Relaxed structures from a DFT study of Pt at the coincidence interface of Mo(110) with Al-terminated α-Al2O3(0001)

They can include metastable forms and reference structures, such as a clean host or a free molecule. Learned potentials proposed many of the starting structures, and made any amorphous part.

A periodic cell (Al32Mo69O48Pt), relaxed in r2SCAN with the first 27 atoms held:
150
Lattice="6.3667 5.1451 0 -5.4572 7.7176 0 0.1768 0.0924 24.0714" pbc="T T T"
O 5.239 6.445 20.442
O 1.099 3.025 20.467
O 3.167 4.872 20.519
O 0.704 5.77 20.513
O -1.648 6.896 20.548
O 0.429 8.667 20.546
O -2.083 9.647 20.523
O 0.149 11.355 20.457
O -1.373 4.248 20.568
O 2.981 7.551 20.59
O -4.165 8.044 20.561
O 2.474 10.257 20.609
Al -0.515 2.808 21.089
Al 4.003 3.462 21.083
Al -3.272 6.664 21.111
Al 1.34 7.282 21.09
Mo -1.256 5.036 23.339
Mo 3.264 7.663 23.337
Mo 2.335 2.534 23.378
Mo 1.412 5.126 23.393
Mo -4.881 7.73 23.399
Mo 2.358 10.253 23.37
Mo 4.191 5.142 23.454
Mo -2.11 7.685 23.47
Mo -0.348 10.283 23.501
Mo 0.545 7.733 23.584
Mo -0.367 2.527 23.663
Mo 1.299 1.136 1.515
Mo -2.384 3.743 1.495
Mo 3.076 3.725 1.483
Mo 0.383 3.753 1.541
Mo -3.257 6.298 1.473
Mo -0.55 6.289 1.526
Mo 2.188 6.31 1.499
Mo -1.467 8.896 1.542
Mo 1.307 8.877 1.535
Mo 0.386 11.446 1.491
Mo 4.885 6.278 1.564
Mo -0.547 2.437 3.75
Mo -1.464 5.004 3.741
Mo 1.27 5.005 3.742
Mo 4.002 5 3.741
Mo -0.545 10.154 3.741
Mo 2.185 10.155 3.75
Mo 2.181 2.435 3.757
Mo -5.083 7.577 3.752
Mo -2.364 7.577 3.757
Mo 0.361 7.576 3.753
Mo 3.088 7.584 3.762
Mo 1.254 1.131 5.968
Mo -2.371 3.709 5.981
Mo 0.347 3.708 5.976
Mo 3.089 3.705 5.964
Mo -3.275 6.278 5.977
Mo -0.546 6.294 5.977
Mo 2.175 6.283 5.963
Mo 4.9 6.276 5.973
Mo -1.471 8.855 5.974
Mo 1.257 8.856 5.989
Mo 0.363 11.414 5.979
Mo -0.563 2.405 8.197
Mo 2.184 2.41 8.203
Mo -1.466 4.995 8.211
Mo 1.273 5.01 8.167
Mo 3.969 4.96 8.154
Mo -5.125 7.534 8.186
Mo -2.393 7.568 8.199
Mo 0.358 7.576 8.181
Mo 3.082 7.561 8.205
Mo -0.553 10.124 8.22
Mo 2.182 10.117 8.213
Mo 4.735 6.037 10.349
Mo 1.122 1.102 10.366
Mo -2.343 3.682 10.389
Mo 0.525 3.817 10.382
Mo 2.168 6.243 10.359
Mo -3.243 6.327 10.436
Mo -0.545 6.322 10.428
Mo 0.353 11.335 10.386
Mo 3.076 3.601 10.476
Mo -1.494 8.841 10.474
Mo 1.315 8.86 10.486
Pt -0.668 2.38 12.082
Mo 2.197 1.906 12.389
Mo -1.425 4.962 12.396
Mo 2.385 10.324 12.447
Al 2.987 7.695 12.904
Al 1.623 4.681 13.2
Al 6.146 5.279 13.326
Al -0.924 8.491 13.333
O 2.291 6.237 13.849
O 1.91 8.819 13.944
O 1.646 11.617 13.94
O 2.48 3.3 13.98
O -0.001 4.462 13.987
O -2.304 5.602 14.045
O -0.214 7.066 14.043
O 4.379 7.638 14.028
O -2.626 8.388 14.015
O 0.538 1.616 14.103
O 4.608 5.033 14.076
O -0.384 9.988 14.087
Al 4.073 3.534 14.911
Al -0.522 2.921 14.989
Al -3.231 6.828 14.963
Al 1.281 7.377 14.984
Al -0.818 5.688 15.286
Al 3.812 6.241 15.27
Al 1.01 10.117 15.296
Al 1.929 1.804 15.376
O 3.191 4.708 16.134
O 0.914 3.093 16.2
O -1.35 4.094 16.162
O 0.768 5.982 16.165
O 5.325 6.654 16.212
O -1.82 6.947 16.218
O 2.747 7.536 16.174
O -4.072 7.929 16.176
O 0.497 8.555 16.203
O -1.967 9.864 16.205
O 2.572 10.499 16.169
O 0.027 11.417 16.211
Al 3.428 9.094 17.038
Al 1.624 4.609 17.056
Al 6.157 5.237 17.064
Al -1.113 8.461 17.087
Al 4.102 3.481 17.549
Al -0.45 2.848 17.585
Al -3.185 6.695 17.581
Al 1.367 7.353 17.575
O 0.415 1.435 18.345
O 4.763 5.029 18.332
O 2.488 3.388 18.359
O 0.22 4.4 18.352
O -2.341 5.309 18.398
O 2.227 5.966 18.369
O -0.251 7.224 18.389
O 4.299 7.899 18.383
O -2.518 8.238 18.379
O 2.047 8.883 18.385
O -0.518 9.785 18.371
O 1.578 11.719 18.39
Al 1.913 1.77 19.387
Al -0.79 5.646 19.403
Al 3.765 6.29 19.377
Al 1.005 10.116 19.406
Al 1.651 4.524 19.626
Al 6.168 5.151 19.635
Al -1.102 8.387 19.673
Al 3.475 9.052 19.669

A slab (Al32Mo69O48Pt), relaxed in r2SCAN with the first 27 atoms held:
150
Lattice="6.3667 5.1451 0 -5.4572 7.7176 0 0 0 35.6" pbc="T T F"
O 1.099 3.025 13.116
O 5.239 6.445 13.091
O 0.149 11.355 13.106
O -1.373 4.248 13.217
O 3.167 4.872 13.168
O 0.704 5.77 13.162
O -1.648 6.896 13.197
O 2.981 7.551 13.239
O -4.165 8.044 13.21
O 0.429 8.667 13.195
O -2.083 9.647 13.171
O 2.474 10.257 13.258
Al -0.515 2.808 13.738
Al 4.003 3.462 13.732
Al 1.34 7.282 13.739
Al -3.272 6.664 13.76
Mo 2.335 2.534 16.026
Mo -1.256 5.036 15.988
Mo 1.412 5.126 16.042
Mo -4.881 7.73 16.048
Mo 3.264 7.663 15.986
Mo 2.358 10.253 16.019
Mo 4.191 5.142 16.103
Mo -2.11 7.685 16.119
Mo 0.545 7.733 16.233
Mo -0.348 10.283 16.15
Mo -0.367 2.527 16.312
Al 1.684 4.624 6.51
Al 6.235 5.263 6.5
Al -1.048 8.481 6.504
Al 3.499 9.127 6.514
O 2.569 3.195 6.646
O 0.497 1.674 6.664
O 0.028 4.401 6.686
O 4.578 5.042 6.675
O -2.232 5.534 6.676
O 2.314 6.181 6.669
O -0.164 7.057 6.665
O 4.385 7.702 6.652
O -2.702 8.254 6.683
O 1.844 8.899 6.693
O -0.41 10.032 6.669
O 1.659 11.553 6.659
Al 4.071 3.538 7.548
Al -0.478 2.894 7.553
Al -3.207 6.753 7.563
Al 1.34 7.395 7.566
Al 1.954 1.799 7.814
Al -0.776 5.657 7.825
Al 3.773 6.303 7.813
Al 1.044 10.157 7.826
O 0.932 3.06 8.835
O -1.36 4.055 8.811
O 3.187 4.698 8.788
O 0.764 5.971 8.831
O 5.309 6.617 8.82
O -4.088 7.906 8.801
O 0.461 8.55 8.822
O -1.965 9.823 8.826
O 2.582 10.464 8.842
O 0.022 11.415 8.839
O -1.801 6.912 8.855
O 2.75 7.563 8.853
Al 1.613 4.587 9.694
Al 6.154 5.235 9.693
Al -1.126 8.442 9.715
Al 3.429 9.084 9.72
Al -0.458 2.836 10.157
Al 4.092 3.468 10.153
Al -3.196 6.685 10.169
Al 1.35 7.338 10.168
O 0.399 1.43 10.992
O 2.493 3.373 11.015
O 0.218 4.381 11.002
O 4.761 5.015 10.982
O 2.218 5.961 11.027
O -0.249 7.217 11.05
O 4.309 7.889 11.043
O -2.524 8.224 11.027
O -0.529 9.782 11.023
O 1.581 11.708 11.044
O -2.349 5.306 11.06
O 2.038 8.868 11.052
Al 1.915 1.78 11.989
Al -0.788 5.644 12.014
Al 3.77 6.29 11.987
Al 1.005 10.122 12.015
Al 1.652 4.528 12.254
Al 6.171 5.154 12.259
Al -1.102 8.386 12.297
Al 3.473 9.05 12.308
Mo 1.482 1.242 18.244
Mo -2.202 3.843 18.227
Mo 3.259 3.83 18.205
Mo -3.077 6.4 18.2
Mo 2.37 6.41 18.223
Mo 0.566 11.549 18.218
Mo 0.563 3.857 18.262
Mo -0.369 6.391 18.251
Mo 5.071 6.382 18.287
Mo -1.286 8.998 18.264
Mo 1.488 8.979 18.256
Mo -0.361 2.544 20.481
Mo 2.366 2.545 20.482
Mo -1.278 5.113 20.468
Mo 1.457 5.113 20.477
Mo 4.183 5.118 20.472
Mo -4.899 7.688 20.474
Mo -2.179 7.688 20.486
Mo 0.549 7.69 20.485
Mo 3.272 7.696 20.483
Mo -0.363 10.271 20.47
Mo 2.369 10.268 20.474
Mo 1.452 1.262 22.704
Mo -2.182 3.828 22.701
Mo 0.55 3.834 22.711
Mo 3.283 3.83 22.712
Mo -3.087 6.404 22.701
Mo -0.358 6.409 22.706
Mo 2.365 6.399 22.71
Mo 5.096 6.401 22.697
Mo -1.288 8.98 22.715
Mo 1.445 8.974 22.707
Mo 0.551 11.543 22.702
Mo -0.352 2.548 24.939
Mo -1.272 5.116 24.93
Mo 1.469 5.132 24.943
Mo 4.2 5.109 24.909
Mo -4.916 7.678 24.916
Mo -2.176 7.705 24.932
Mo 0.523 7.693 24.909
Mo 3.266 7.666 24.928
Mo 2.36 10.259 24.922
Mo 2.368 2.553 24.98
Mo -0.37 10.253 24.953
Mo -2.186 3.81 27.148
Mo 3.39 3.91 27.114
Mo -0.396 6.386 27.107
Mo 2.381 6.401 27.052
Mo -1.326 8.971 27.14
Mo 1.451 8.978 27.116
Mo 0.55 11.57 27.139
Mo 1.429 1.167 27.162
Mo 0.584 3.851 27.192
Mo -3.141 6.405 27.173
Mo 5.131 6.455 27.154
Pt 2.244 2.661 29.043
Mo 2.413 10.182 29.011
Mo -0.475 2.692 29.129
Mo -1.334 5.013 29.094

A slab (Al32Mo70O48Pt), relaxed in r2SCAN with the first 27 atoms held:
151
Lattice="6.3667 5.1451 0 -5.4572 7.7176 0 0 0 35.6" pbc="T T F"
O 1.099 3.025 13.116
O 5.239 6.445 13.091
O 0.149 11.355 13.106
O -1.373 4.248 13.217
O 3.167 4.872 13.168
O 0.704 5.77 13.162
O -1.648 6.896 13.197
O 2.981 7.551 13.239
O -4.165 8.044 13.21
O 0.429 8.667 13.195
O -2.083 9.647 13.171
O 2.474 10.257 13.258
Al -0.515 2.808 13.738
Al 4.003 3.462 13.732
Al 1.34 7.282 13.739
Al -3.272 6.664 13.76
Mo 2.335 2.534 16.026
Mo -1.256 5.036 15.988
Mo 1.412 5.126 16.042
Mo -4.881 7.73 16.048
Mo 3.264 7.663 15.986
Mo 2.358 10.253 16.019
Mo 4.191 5.142 16.103
Mo -2.11 7.685 16.119
Mo 0.545 7.733 16.233
Mo -0.348 10.283 16.15
Mo -0.367 2.527 16.312
Al 1.684 4.624 6.51
Al 6.235 5.263 6.5
Al -1.048 8.481 6.503
Al 3.499 9.127 6.514
O 2.569 3.195 6.646
O 0.497 1.674 6.664
O 0.028 4.401 6.686
O 4.578 5.042 6.676
O -2.232 5.534 6.676
O 2.314 6.181 6.669
O -0.163 7.057 6.665
O 4.385 7.701 6.653
O -2.702 8.254 6.683
O 1.844 8.899 6.694
O -0.41 10.032 6.669
O 1.659 11.553 6.659
Al 4.071 3.538 7.548
Al -0.478 2.894 7.553
Al -3.207 6.752 7.563
Al 1.34 7.395 7.566
Al 1.954 1.799 7.814
Al -0.776 5.657 7.825
Al 3.773 6.303 7.814
Al 1.044 10.157 7.826
O 0.932 3.06 8.835
O -1.36 4.055 8.811
O 3.188 4.698 8.789
O 0.764 5.971 8.832
O 5.309 6.617 8.82
O -4.087 7.906 8.801
O 0.462 8.55 8.822
O -1.965 9.823 8.826
O 2.582 10.464 8.843
O 0.022 11.415 8.839
O -1.8 6.912 8.856
O 2.75 7.563 8.853
Al 1.613 4.587 9.694
Al 6.155 5.234 9.694
Al -1.126 8.442 9.715
Al 3.43 9.084 9.721
Al -0.458 2.836 10.157
Al 4.092 3.468 10.153
Al -3.196 6.685 10.169
Al 1.35 7.338 10.168
O 0.399 1.43 10.992
O 2.493 3.373 11.015
O 0.218 4.381 11.002
O 4.761 5.015 10.982
O 2.218 5.961 11.027
O -0.249 7.217 11.05
O 4.309 7.889 11.043
O -2.524 8.224 11.027
O -0.529 9.782 11.023
O 1.581 11.708 11.044
O -2.349 5.306 11.06
O 2.038 8.868 11.052
Al 1.915 1.78 11.99
Al -0.788 5.644 12.015
Al 3.77 6.29 11.988
Al 1.005 10.122 12.015
Al 1.652 4.528 12.254
Al 6.171 5.154 12.259
Al -1.102 8.386 12.297
Al 3.473 9.05 12.308
Mo 1.485 1.243 18.242
Mo -2.201 3.845 18.225
Mo 3.261 3.832 18.205
Mo -3.074 6.403 18.2
Mo 2.372 6.411 18.224
Mo 0.57 11.551 18.217
Mo 0.564 3.855 18.264
Mo -0.365 6.393 18.25
Mo 5.073 6.383 18.287
Mo -1.283 9.001 18.265
Mo 1.492 8.981 18.256
Mo -0.357 2.548 20.48
Mo 2.372 2.548 20.482
Mo -1.276 5.119 20.468
Mo 1.464 5.118 20.475
Mo 4.192 5.117 20.475
Mo -4.895 7.69 20.478
Mo -2.176 7.687 20.483
Mo 0.554 7.691 20.484
Mo 3.28 7.698 20.485
Mo -0.36 10.269 20.467
Mo 2.371 10.27 20.478
Mo 1.454 1.259 22.697
Mo -2.179 3.831 22.708
Mo 0.545 3.845 22.702
Mo 3.289 3.839 22.706
Mo -3.078 6.407 22.707
Mo -0.352 6.41 22.703
Mo 2.372 6.405 22.705
Mo 5.098 6.404 22.707
Mo -1.271 8.982 22.708
Mo 1.457 8.976 22.715
Mo 0.566 11.547 22.713
Mo -0.36 2.553 24.933
Mo 2.37 2.578 24.903
Mo -1.275 5.123 24.942
Mo 1.468 5.147 24.939
Mo 4.196 5.11 24.918
Mo -4.92 7.666 24.929
Mo -2.17 7.704 24.925
Mo 0.553 7.694 24.909
Mo -0.358 10.252 24.942
Mo 3.279 7.672 24.956
Mo 2.376 10.26 24.961
Mo 1.502 1.306 27.082
Mo 3.263 3.826 27.132
Mo -0.403 6.411 27.127
Mo 2.382 6.406 27.069
Mo -1.263 8.991 27.091
Mo -2.16 3.808 27.208
Mo 0.567 3.876 27.178
Mo -3.099 6.416 27.188
Mo 5.135 6.377 27.159
Mo 1.482 8.998 27.162
Mo 0.473 11.494 27.161
Mo 2.178 2.451 29.093
Mo -0.254 2.557 29.125
Mo -1.36 5.101 29.134
Pt -4.72 7.602 29.123
Mo 2.543 10.224 29.151

A slab (Al32Mo70O48Pt), relaxed in r2SCAN with the first 27 atoms held:
151
Lattice="6.3667 5.1451 0 -5.4572 7.7176 0 0 0 35.6" pbc="T T F"
O 1.099 3.025 13.116
O 5.239 6.445 13.091
O 0.149 11.355 13.106
O -1.373 4.248 13.217
O 3.167 4.872 13.168
O 0.704 5.77 13.162
O -1.648 6.896 13.197
O 2.981 7.551 13.239
O -4.165 8.044 13.21
O 0.429 8.667 13.195
O -2.083 9.647 13.171
O 2.474 10.257 13.258
Al -0.515 2.808 13.738
Al 4.003 3.462 13.732
Al 1.34 7.282 13.739
Al -3.272 6.664 13.76
Mo 2.335 2.534 16.026
Mo -1.256 5.036 15.988
Mo 1.412 5.126 16.042
Mo -4.881 7.73 16.048
Mo 3.264 7.663 15.986
Mo 2.358 10.253 16.019
Mo 4.191 5.142 16.103
Mo -2.11 7.685 16.119
Mo 0.545 7.733 16.233
Mo -0.348 10.283 16.15
Mo -0.367 2.527 16.312
Al 1.684 4.624 6.509
Al 6.234 5.263 6.499
Al -1.048 8.481 6.503
Al 3.499 9.127 6.513
O 2.569 3.195 6.646
O 0.497 1.674 6.664
O 0.028 4.401 6.685
O 4.578 5.042 6.675
O -2.232 5.534 6.676
O 2.314 6.181 6.669
O -0.164 7.057 6.665
O 4.385 7.701 6.652
O -2.702 8.254 6.683
O 1.844 8.899 6.693
O -0.41 10.032 6.669
O 1.659 11.553 6.659
Al 4.071 3.538 7.548
Al -0.478 2.894 7.553
Al -3.207 6.752 7.562
Al 1.34 7.395 7.565
Al 1.954 1.799 7.814
Al -0.776 5.657 7.825
Al 3.773 6.303 7.813
Al 1.044 10.157 7.826
O 0.932 3.06 8.834
O -1.36 4.055 8.811
O 3.188 4.697 8.789
O 0.764 5.971 8.831
O 5.309 6.617 8.82
O -4.087 7.906 8.801
O 0.462 8.55 8.822
O -1.965 9.823 8.825
O 2.582 10.464 8.842
O 0.022 11.415 8.839
O -1.8 6.912 8.855
O 2.75 7.563 8.852
Al 1.613 4.587 9.694
Al 6.155 5.234 9.693
Al -1.126 8.442 9.715
Al 3.43 9.084 9.72
Al -0.458 2.836 10.157
Al 4.092 3.468 10.152
Al -3.196 6.685 10.169
Al 1.35 7.337 10.168
O 0.399 1.43 10.992
O 2.493 3.373 11.015
O 0.218 4.381 11.002
O 4.761 5.015 10.982
O 2.218 5.961 11.027
O -0.249 7.217 11.049
O 4.309 7.889 11.043
O -2.524 8.224 11.027
O -0.529 9.782 11.023
O 1.581 11.708 11.044
O -2.349 5.306 11.06
O 2.038 8.868 11.052
Al 1.915 1.78 11.989
Al -0.788 5.644 12.014
Al 3.77 6.29 11.987
Al 1.005 10.122 12.015
Al 1.652 4.528 12.254
Al 6.171 5.154 12.259
Al -1.102 8.386 12.297
Al 3.474 9.05 12.307
Mo 1.485 1.242 18.242
Mo -2.202 3.845 18.224
Mo 3.26 3.83 18.205
Mo -3.075 6.401 18.199
Mo 2.371 6.41 18.224
Mo 0.567 11.549 18.218
Mo 0.562 3.854 18.264
Mo -0.365 6.392 18.252
Mo 5.07 6.381 18.287
Mo -1.284 9 18.266
Mo 1.49 8.98 18.255
Mo -0.356 2.548 20.477
Mo 2.372 2.547 20.483
Mo -1.278 5.116 20.467
Mo 1.464 5.115 20.476
Mo 4.189 5.116 20.475
Mo -4.898 7.691 20.478
Mo -2.177 7.686 20.483
Mo 0.55 7.689 20.482
Mo 3.275 7.697 20.487
Mo -0.361 10.268 20.466
Mo 2.367 10.267 20.475
Mo 1.448 1.256 22.7
Mo -2.18 3.828 22.702
Mo 0.549 3.836 22.703
Mo 3.292 3.831 22.714
Mo -3.078 6.405 22.701
Mo -0.349 6.407 22.703
Mo 2.368 6.402 22.696
Mo 5.09 6.401 22.705
Mo -1.28 8.983 22.709
Mo 1.446 8.982 22.718
Mo 0.56 11.542 22.707
Mo -0.352 2.554 24.933
Mo 2.375 2.554 24.948
Mo -1.278 5.109 24.932
Mo 1.483 5.133 24.942
Mo 4.2 5.122 24.903
Mo -4.909 7.691 24.907
Mo -2.178 7.689 24.908
Mo 0.537 7.684 24.904
Mo 3.255 7.675 24.943
Mo 2.362 10.255 24.945
Mo -0.36 10.264 24.987
Mo -0.398 6.368 27.11
Mo 2.368 6.405 27.069
Mo 5.136 6.441 27.111
Mo -1.325 8.858 27.138
Mo 0.606 11.665 27.136
Mo 1.504 1.267 27.191
Mo -2.203 3.812 27.187
Mo 3.274 3.847 27.165
Mo 0.575 3.85 27.189
Mo -3.133 6.395 27.191
Mo 1.464 8.96 27.167
Pt -0.361 10.264 29.044
Mo -0.333 2.638 29.109
Mo 2.302 2.609 29.072
Mo -1.294 5.026 29.108
Mo 2.435 10.201 29.071

A slab (Al32Mo69O48Pt), relaxed in r2SCAN with the first 27 atoms held:
150
Lattice="6.3667 5.1451 0 -5.4572 7.7176 0 0 0 35.6" pbc="T T F"
O 1.099 3.025 13.116
O 5.239 6.445 13.091
O 0.149 11.355 13.106
O -1.373 4.248 13.217
O 3.167 4.872 13.168
O 0.704 5.77 13.162
O -1.648 6.896 13.197
O 2.981 7.551 13.239
O -4.165 8.044 13.21
O 0.429 8.667 13.195
O -2.083 9.647 13.171
O 2.474 10.257 13.258
Al -0.515 2.808 13.738
Al 4.003 3.462 13.732
Al 1.34 7.282 13.739
Al -3.272 6.664 13.76
Mo 2.335 2.534 16.026
Mo -1.256 5.036 15.988
Mo 1.412 5.126 16.042
Mo -4.881 7.73 16.048
Mo 3.264 7.663 15.986
Mo 2.358 10.253 16.019
Mo 4.191 5.142 16.103
Mo -2.11 7.685 16.119
Mo 0.545 7.733 16.233
Mo -0.348 10.283 16.15
Mo -0.367 2.527 16.312
Al 1.685 4.624 6.51
Al 6.235 5.263 6.5
Al -1.048 8.481 6.504
Al 3.499 9.127 6.514
O 2.569 3.195 6.646
O 0.497 1.674 6.664
O 0.028 4.401 6.686
O 4.578 5.042 6.675
O -2.232 5.535 6.676
O 2.314 6.181 6.669
O -0.164 7.057 6.665
O 4.385 7.702 6.652
O -2.702 8.254 6.683
O 1.844 8.899 6.694
O -0.41 10.032 6.669
O 1.659 11.553 6.659
Al 4.071 3.538 7.548
Al -0.478 2.894 7.553
Al -3.207 6.753 7.563
Al 1.34 7.395 7.566
Al 1.954 1.799 7.814
Al -0.776 5.657 7.825
Al 3.773 6.303 7.813
Al 1.044 10.157 7.826
O 0.932 3.06 8.835
O -1.36 4.055 8.811
O 3.187 4.698 8.789
O 0.764 5.971 8.831
O 5.309 6.617 8.82
O -4.088 7.906 8.801
O 0.462 8.55 8.822
O -1.965 9.823 8.826
O 2.582 10.464 8.843
O 0.022 11.415 8.839
O -1.801 6.912 8.856
O 2.75 7.563 8.853
Al 1.613 4.587 9.694
Al 6.155 5.235 9.693
Al -1.126 8.442 9.715
Al 3.43 9.084 9.721
Al -0.458 2.836 10.157
Al 4.092 3.468 10.153
Al -3.196 6.685 10.169
Al 1.35 7.338 10.168
O 0.399 1.43 10.992
O 2.493 3.373 11.015
O 0.218 4.381 11.002
O 4.761 5.015 10.982
O 2.218 5.961 11.027
O -0.249 7.217 11.05
O 4.309 7.889 11.043
O -2.524 8.224 11.027
O -0.529 9.782 11.023
O 1.581 11.708 11.044
O -2.349 5.306 11.06
O 2.038 8.868 11.052
Al 1.915 1.78 11.989
Al -0.788 5.644 12.014
Al 3.77 6.29 11.987
Al 1.005 10.122 12.015
Al 1.652 4.528 12.254
Al 6.171 5.154 12.259
Al -1.102 8.386 12.297
Al 3.473 9.05 12.308
Mo 1.486 1.241 18.244
Mo -2.201 3.847 18.224
Mo 3.261 3.833 18.205
Mo -3.075 6.401 18.198
Mo 2.373 6.412 18.225
Mo 0.568 11.55 18.218
Mo 0.565 3.857 18.264
Mo -0.365 6.395 18.252
Mo 5.072 6.386 18.288
Mo -1.284 9 18.266
Mo 1.492 8.983 18.258
Mo 2.373 2.55 20.482
Mo -0.357 2.554 20.474
Mo -1.275 5.12 20.469
Mo 1.463 5.12 20.474
Mo 4.192 5.12 20.477
Mo -4.893 7.692 20.474
Mo -2.17 7.69 20.487
Mo 0.554 7.69 20.485
Mo 3.279 7.699 20.489
Mo -0.358 10.27 20.469
Mo 2.369 10.271 20.474
Mo 1.447 1.264 22.688
Mo -2.172 3.837 22.704
Mo 0.558 3.837 22.709
Mo 3.291 3.838 22.701
Mo -3.079 6.401 22.698
Mo -0.342 6.418 22.707
Mo 2.365 6.415 22.712
Mo 5.097 6.403 22.703
Mo -1.277 8.982 22.71
Mo 1.453 8.982 22.722
Mo 0.57 11.551 22.707
Mo 2.391 2.542 24.936
Mo -0.351 2.553 24.925
Mo -1.258 5.13 24.949
Mo 1.489 5.145 24.938
Mo 4.202 5.123 24.9
Mo -4.909 7.674 24.93
Mo -2.185 7.697 24.863
Mo 0.532 7.72 24.936
Mo 3.271 7.677 24.943
Mo -0.35 10.302 24.942
Mo 2.384 10.256 24.966
Mo 1.443 1.249 27.142
Mo 3.238 3.844 27.135
Mo -0.34 6.349 27.15
Mo 2.376 6.417 27.081
Mo 5.113 6.39 27.117
Pt -1.242 8.918 27.143
Mo 0.538 11.544 27.102
Mo -2.146 3.808 27.175
Mo 0.587 3.837 27.172
Mo -3.068 6.457 27.201
Mo 1.561 9.026 27.187
Mo 2.322 2.513 28.998
Mo -0.238 2.576 29.085
Mo -1.255 5.048 29.096
Mo 2.545 10.27 29.054
